First-principles data

* diamond cubic Si (Fd-3m), N on Si's site next to Sn on Si's site, charge 0, spin 1/2, about C3v symmetry, nucleus: Si with 4 Si at 2.35 to 2.36 Å, 6.0 Å from the atom with the most spin, mean of 3 alike: PBEsol on HSE06 geometries net spin on the atom (in its Voronoi cell) 0.015 electrons
* polar orthorhombic (Pca21) HfO2 with Y on 6.25% of the cation sites, Ti on 3.12% of the cation sites and compensating vacancies on 1.56% of the O sites, stress-free, one quasi-random Hf29Y2TiO63 cell, uniform polarization reversal through the tetragonal structure: r2SCAN+rVV10 (remark: this method missed its lab check; the tetragonal structure is distorted; real films switch at far lower fields) intrinsic coercive field from the path's steepest slope (forward) 14.0 MV/cm, intrinsic coercive field from the path's steepest slope (backward) 17.7 MV/cm
* rock-salt Al0.67Sc0.33N doped with 8.33 at.% Ga (cation basis), zero pressure, one Al28Sc16Ga4N48 SQS: DFT (LDA) (remark: the same calculation in HSE06 missed its lab check) computed band gap (counting any defect levels) 1.3 eV
* isolated slab with 6 metal-atom layers built from bulk ferroelectric Pca21 HfO2 in the (010) orientation, polar axis: c, adsorbed HCl: 1 per face, cell area: 26 Å²: PBEsol on r2SCAN+rVV10 geometries (remark: not checked against measurements; sensitive to the arrangement of H) magnitude of the difference between its faces' vacuum levels 0.00 eV
* 4-atom Ru cluster on the bare TiN(100) surface, lowest-energy geometry found, no chemical reaction with the support: DFT (PBEsol) (remark: the same calculation in r2SCAN+rVV10 missed its lab check) binding energy per atom against isolated adatoms (positive if bound) 1.09 eV, energy to detach one atom as an isolated adatom 1.79 eV, energy per atom relative to the bulk metal 2.12 eV, binding energy per atom against free atoms (positive if bound) 5.64 eV, energy to split into adsorbed clusters of 2 and 2 atoms 2.10 eV
* gaseous TiF3(OH), name: trifluoro(hydroxo)titanium: ωB97X-D3(BJ) zero-point energy 0.533 eV, lowest harmonic wavenumber 106 cm-1, highest harmonic wavenumber 3940 cm-1
* hexagonal wurtzite Al0.67Sc0.33N having Be on 18.8% of its cation sites and compensating vacancies on 6.25% of its N sites, zero pressure, one Al23Sc16Be9N45 SQS: hybrid DFT (HSE06) (remark: the same calculation in r2SCAN+rVV10 missed its lab check) optical permittivity perpendicular to c 4.71, optical permittivity along c 4.93
* NbOI2-type NbOCl2 monolayer, uniform polarization reversal at fixed lattice: DFT (r2SCAN) (remark: not checked against measurements) switching barrier 30.43 meV per 8-atom cell
* the gas-phase reaction TeMe(CF3) → TeMe + CF3: a collision-limit estimate on ωB97M(2)//PBE0-D3(BJ) (remark: not checked against measurements; spin-orbit coupling is treated only roughly) log10 of an upper bound on the high-pressure rate constant in s⁻¹ (200 °C) -6.4, log10 of an upper bound on the high-pressure rate constant in s⁻¹ (300 °C) -2.1, log10 of an upper bound on the high-pressure rate constant in s⁻¹ (400 °C) 0.9
* aqueous-phase hydrolysis of the Si-Ge linkage by water in the SiH(GeH3)2-GeH3 cluster representing SiGe, microsolvated by 3 additional waters, in pure water, associative channel: ωB97M-V/SMD//B3LYP-D4 (remark: this method missed its lab check) Gibbs energy of the reactant complex relative to the separated reactants (25 °C) 20.8 kJ/mol, Gibbs energy of the first intermediate relative to the separated reactants (adduct, 25 °C) 119.6 kJ/mol, Gibbs energy of the second intermediate relative to the separated reactants (with the bond broken and a new group on the center, 25 °C) 104.7 kJ/mol, Gibbs energy of the third transition state relative to the separated reactants (2 H transfers, 25 °C) 111.6 kJ/mol, Gibbs energy of the product complex relative to the separated reactants (25 °C) -24.4 kJ/mol
* amorphous InGaZnO4 with a low mass density of 5.53 g cm⁻³, Ga atom (bonded to 4 O; 3.47 Å from the defect) at interstitial H (charge -1; as H on metal; nearest metals Ga at 1.7 Å, Ga at 2.0 Å, Zn at 2.9 Å, Ga at 2.9 Å and Ga at 3.4 Å): DFT (r2SCAN) (remark: not checked against measurements; a learned potential made the glass; usually not the lowest form at this charge; includes a lasting rearrangement of the glass; without the cell's charged background, about 0.2 eV higher per unit of positive charge; with the core hole its sign may differ) initial-state Ga 1s binding-energy shift (relative to its element's mean in the defect-free film) -0.08 eV, initial-state Ga 1s binding-energy shift (relative to the same atom without the defect) 0.06 eV
* aqueous reaction of OH⁻ and N(CH3)4⁺ with Si(NH2)3-NHSiH3 (a model cluster for Si3N4) that breaks the Si–N bond, explicit solvation by 3 extra waters, 1 molar etchant in preassociated form, associative channel: LC-ωPBE-D3(BJ)/SMD//B3LYP-D4 (remark: this method missed its lab check; ωB97M-V's Si-N barriers are far below those from measured etch rates) Gibbs energy barrier at 25 °C (largest rise from the reactants or any minimum reached first) 74.4 kJ/mol, log10 of the Eyring rate per bond in s⁻¹ (25 °C, 1 mol/L of preassociated etchant) -0.2
* gaseous CFBr2, name: dibromofluoromethyl radical: binary-encounter-Bethe (BEB) theory on Hartree-Fock orbitals with an ωB97M-V threshold (remark: not checked against measurements) total electron-impact ionization cross section at 10 eV 0.107 Å², total electron-impact ionization cross section at 12 eV 0.339 Å², total electron-impact ionization cross section at 15 eV 1.57 Å², total electron-impact ionization cross section at 20 eV 3.77 Å², total electron-impact ionization cross section at 30 eV 6.81 Å², total electron-impact ionization cross section at 50 eV 9.32 Å²
* OH/H-terminated Ge(100)-(2×1) (one of each per dimer, all OH on the same side of the dimer row), band of the Ge-O stretch of OH bonded to Ge (one mode per cell) at the reacting site before the step O-H* + MoO2Cl2 → O-MoO2Cl* + HCl, supercell cross-section 1.3 nm²: r2SCAN+rVV10 (remark: not checked against measurements; this method's intensities are noisy on Si and Ge, and weak ones by twofold or more) infrared intensity (per cell, field normal to the surface) 32 km/mol
* an isolated pair of neutral Sr and Hf atoms, lowest electronic state found, classical scattering by the repulsive part of the potential, Hf striking Sr at rest, by laboratory energy: scalar-relativistic r2SCAN (remark: not checked against measurements) nuclear stopping cross section (at 304 eV) 682 eV Å², nuclear stopping cross section (at 911 eV) 1300 eV Å², nuclear stopping cross section (at 3037 eV) 2430 eV Å², nuclear stopping cross section (at 9111 eV) 4050 eV Å²
* CH3CH2CH3 on Al/Ni-terminated NiAl(110): rev-vdW-DF2 zero-point energy change on adsorption 0 eV, net Bader charge on the adsorbate -0.06 e, work function change on adsorption (one adsorbate per 0.94 nm²) -0.15 eV, highest harmonic wavenumber of the adsorbate 2995 cm-1
* C on S's site in free-standing monolayer GeS (puckered): r2SCAN+rVV10 (remark: a lower bound, as the guest's own compounds aren't counted; not checked against measurements) formation energy when neutral (Ge-rich, with C from graphite) 3.66 eV, formation energy when neutral (S-rich, with C from graphite) 3.99 eV
* the gas-phase oxidative addition Rh(MeCp) + H2 → RhH2(MeCp): PBE0-D3(BJ)//ωB97X-D3(BJ) (remark: the same calculation in ωB97M-V missed its lab check on transition metals' reaction enthalpies) reaction enthalpy at 298 K -123.5 kJ/mol
* clean copper (111) surface, reaction [C6H12S]H* + RuO4 → [C6H12S]ORuO2(OH)* at a full inhibitor layer of hexanethiol (bound by HexSH → C6H13S* + ½ H2; 6.1 per nm²), lateral cell area 1.48 nm², under 10 Pa of gas: transition-state theory on r2SCAN+rVV10 (remark: not checked against measurements; from a constrained structure, not a true saddle; other bonds change too; the top may be a constrained point on the way into the layer; with estimated vibrations) log10 of the net rate per site in s⁻¹, ignoring competing reactions (150 °C) -9.1, log10 of the net rate per site in s⁻¹, ignoring competing reactions (250 °C) -7.2, log10 of the net rate per site in s⁻¹, ignoring competing reactions (350 °C) -5.9
* pair of neutral S and Mo atoms in vacuum, classical trajectories on the repulsive branch of the lowest potential curve found, at the stated c.m. energy: scalar-relativistic LDA (remark: not checked against measurements) momentum-transfer cross section (at 100 eV) 3.76 Å², momentum-transfer cross section (at 300 eV) 2.33 Å², momentum-transfer cross section (at 1000 eV) 1.17 Å², momentum-transfer cross section (at 3000 eV) 0.566 Å²
* the gas-phase dissociative ionization e⁻ + InMe2(NHtBu) → InMe2⁺ + NHtBu + 2 e⁻: B2GP-PLYP-D3(BJ)//ωB97X-D3(BJ) (remark: not checked against measurements) thermochemical threshold energy at 0 K 8.83 eV
* m-phase Hf0.5Zr0.5O2 (P21/c) with a cerium content of 6.25% of all cations, lattice-matched to the polar phase's (001) plane under -2% biaxial strain, own minimum-energy orientation, cation disorder from a single Hf15Zr15Ce2O64 SQS: DFT (r2SCAN) (remark: not checked against measurements) mean static permittivity (at fixed strain) 18.9, static permittivity normal to the film (at fixed strain, with its long axis along the film's normal and its twofold axis in the film's plane) 16.3, mean optical permittivity 4.85, lowest principal static permittivity (at fixed strain) 16.0, middle principal static permittivity (at fixed strain) 19.8, highest principal static permittivity (at fixed strain) 20.8
* slab of Pca2_1 Hf0.5Zr0.5O2(111) in contact on both sides with the (111) surface of short-circuited aluminum electrodes, idealized single-domain stack with sharp interfaces, ordered alloy film of 6 cation planes, its in-plane lattice imposed on cubic close-packed Al, polarization taken as the change from cubic fluorite: PBEsol with a finer k-mesh on r2SCAN+rVV10 geometries (remark: the same calculation in HSE06 missed its lab check) electron barrier (interface that the polarization points away from) 0.79 eV, electron barrier (interface that the polarization points toward) 0.88 eV, hole barrier (interface that the polarization points away from) 3.23 eV, hole barrier (interface that the polarization points toward) 3.13 eV
* gas-phase reaction Mg(EtCp)2 + H2O → Mg(EtCp)(OH) + EtCpH: ωB97M(2)//PBE0-D3(BJ) (remark: not checked against measurements) reaction enthalpy at 298 K 37.7 kJ/mol